{"formula": "KLaTi2O6", "sg": "C2/m", "xc": "LMBJ", "remark": "doubtful", "mean electron mass [electron masses]": 3.64}
{"formula": "MoIr", "sg": "P4/mmm", "xc": "PBEsol+SOC", "remark": "without LO-TO splitting", "top optical phonon [cm⁻¹]": 172}